Calculated properties

crystal; symmetry; case; method; remark; κL ∥ a (within one 100 nm grain) [W m-1 K-1]; phonon thermal conductivity in the b direction inside one 100 nm grain [W m-1 K-1]; intragranular κ_lat along the c axis (grain size 100 nm) [W m-1 K-1]
triclinic tungstia; -; temperature: 300 K; r²SCAN; -; 7.2; 5.6; 4.5
Cs4Mn3Cl10; I4/mmm; at 300 K; r2SCAN+U+rVV10; -; 1.1; 1.1; 0.42
MnSnO4; I-4m2, no. 119; temperature: 600 K; r2SCAN+U; -; 5.9; 5.9; 3.3
BaPdWO6; P312, no. 149; temperature: 600 K; r²SCAN; -; 2.0; 2.0; 1.2
Nb4SiTe4; Pbam, no. 55; temperature: 600 K; r2SCAN+rVV10; "metallic, and in good metals electrons carry most of the heat; the lattice part leaves out scattering by electrons, so may be too high"; 0.31; 0.33; 6.9
ordered Mg0.75Zn0.25O; Cmmm, no. 65; temperature: 600 K; r²SCAN; -; 6.0; 5.5; 7.2
Sr2EuRuO6; P21/c, no. 14; temperature: 600 K; r²SCAN; -; 1.5; 1.5; 1.6
CaMnSnO4; Imma; at 300 K; r2SCAN+U; -; 5.8; 4.0; 3.9
layered antiperovskite Li7O2Br3; I4/mmm; at 300 K; r²SCAN; -; 2.4; 2.4; 1.1
Y2FeAlO6; P21/c, no. 14; temperature: 600 K; r2SCAN+U; -; 3.0; 2.9; 3.2
LaHfSbO6; P-31c, no. 163; temperature: 600 K; r²SCAN; -; 2.6; 2.6; 2.0
CaLa2Te4; I-42d, no. 122; temperature: 300 K; r2SCAN+rVV10; -; 0.84; 0.84; 0.91